r2SCAN+rVV10 gives Ga2Cu2Se3S (No. 5) (at p = 4 GPa) a computed direct band gap of 1.001 eV. In the lab, CuGaS0.5Se1.5 (alloy, I-42d) at ambient pressure shows an optical gap of 1.67 eV (absorption).

HSE06 predicts that HgCd3S2Se2 (No. 160) ((10-10) plane strained biaxially by +3%, remaining dimensions unchanged) has a computed direct band gap of 0.938 eV, an E(ε) − E(0) of 17.76 meV/atom and a mean in-plane stress (negative in compression) of 3.257 GPa.

HSE06 predicts that Al5ScN6 (No. 156) ((0001) plane strained biaxially by +3%, remaining dimensions unchanged) has a computed direct band gap of 4.322 eV.

GGA-PBEsol gives BiInRb2IBr5 (No. 1) (in the K2InBiIBr5 lattice) a computed direct band gap of 0.881 eV.

HISS+SOC gives Zn2GeSiN4 (No. 121) a computed direct band gap of 4.193 eV.

HSE06 predicts that Zn5HgS4Te2 (No. 146) (applied [11-20]–[0001] shear of +3%) has a computed direct band gap of 1.521 eV, an E(ε) − E(0) of 1.491 meV/atom and a tangential stress of 0.669 GPa.

HSE06 gives Ca5Te3SSe (No. 8) a computed direct band gap of 2.795 eV.

DD-PBE0 predicts that thiophosphoryl fluoride (No. 31) (at p = 0.5 GPa) has a computed direct band gap of 8.795 eV.